Computed values

compound, symmetry, case, method, remark, result
Te3As4, C2/m, "neutral missing As atom (VAs) (site 3 of 4), 42-atom supercell", vdW-DF2, -, density of states within about 0.4 eV of the Fermi energy 0.288 states/eV per atom
ordered Hf0.5Zr0.5TiAs, I4mm, "neutral missing Hf atom (VHf), 30-atom supercell", HSE12s, -, density of states within about 0.4 eV of the Fermi energy 0.526 states/eV per atom
TiFe2Al5, I4/mmm, -, HSE06, -, density of states within about 0.4 eV of the Fermi energy 0.276 states/eV per atom; spin polarization ratio near the Fermi energy -10.17 %; largest single-site spin moment (m_max) 2.917 Bohr magnetons
γ-trititanium pentoxide, -, "Se atom occupying an O lattice site (SeO) (site 1 of 3), on 1 of 20 sublattice sites", r2SCAN+rVV10, "doubtful: the average over energy may be far from the value at the Fermi level itself, and can even change the other way", density of states within about 0.4 eV of the Fermi energy 0.642 states/eV per atom
Zr2Ir2AlGa3, Cm, -, r2SCAN, -, density of states within about 0.4 eV of the Fermi energy 0.426 states/eV per atom; mixing enthalpy with respect to Cmcm ZrIrGa2 and Cmcm ZrIrAl2 -2.864 meV/atom
Pt2Pd8Bi, P-1, -, r2SCAN, -, density of states within about 0.4 eV of the Fermi energy 1.169 states/eV per atom
La3Rh2In3, P-1, "neutral missing La atom (VLa) (14-fold site), 32-atom supercell", mBEEF, -, density of states within about 0.4 eV of the Fermi energy 0.560 states/eV per atom
Ca2TiIr3, P6_3/mmc, "neutral missing Ti atom (VTi), 36-atom supercell", r2SCAN, -, density of states within about 0.4 eV of the Fermi energy 0.630 states/eV per atom
PdIn, Pm-3m, "Y substituting for Pd, 1 in 16", HSE06, -, density of states within about 0.4 eV of the Fermi energy 0.335 states/eV per atom
Mg2Rh3In, P4/mmm, "Sn substituting for In, 1 in 4", r2SCAN, -, density of states within about 0.4 eV of the Fermi energy 0.392 states/eV per atom
Pd13Au3, Amm2, -, BEEF-vdW, -, density of states within about 0.4 eV of the Fermi energy 1.535 states/eV per atom
In9Ga2Sn, Pmmm, "neutral missing Ga atom (VGa), 24-atom supercell", r2SCAN, -, density of states within about 0.4 eV of the Fermi energy 0.433 states/eV per atom
Co2CuSi2, P4/mbm, "Au substituting for Co, 1 in 12", HISS, -, density of states within about 0.4 eV of the Fermi energy 0.174 states/eV per atom
VW3B8, P6/mmm, -, r2SCAN, -, density of states within about 0.4 eV of the Fermi energy 0.465 states/eV per atom; mixing enthalpy with respect to P6/mmm VB2 and P6/mmm WB2 -1.276 meV/atom
Lu4NO3, Pm-3m, -, SOGGA, -, density of states within about 0.4 eV of the Fermi energy 0.309 states/eV per atom
Nb3MoRu, C2/c, -, MS1, -, density of states within about 0.4 eV of the Fermi energy 0.488 states/eV per atom